Simulation summary

At the DFT (r2SCAN) level, RaF2 (space group Fm-3m) (at 300 K) shows a cutoff frequency for 50% of the phonon heat transport of 45 cm-1 and a cutoff frequency for 90% of the phonon heat transport of 85 cm-1. At the DFT (r2SCAN) level, 4H-zinc sulphide (space group No. 186) (T = 600 K) shows a cutoff frequency for 50% of the phonon heat transport of 51 cm-1 and a cutoff frequency for 90% of the phonon heat transport of 108 cm-1.